* monoclinic Cu₃PSe₃S (space group Cm, #8): r2SCAN + spin-orbit coupling (remark: The undoped crystal's own electrons and holes change the coefficient by 10 μV/K or more up to 10¹⁹ per cm³ at 600 K and up to 10²⁰ at 900 K, and the second set's often at heavier doping and lower temperature too. Those values, of which some even have their sign reversed, hang on the gap, and on giving electrons and holes the same relaxation time. r2SCAN usually makes a gap too narrow. HSE06 gives these bands a gap of 1.10 eV) equilibrium electron-hole pair density of the undoped crystal at room temperature 4e+15 cm^-3, equilibrium electron-hole pair density of the undoped crystal at 600 K 9.7e+17 cm^-3, equilibrium electron-hole pair density of the undoped crystal at 900 K 9.8e+18 cm^-3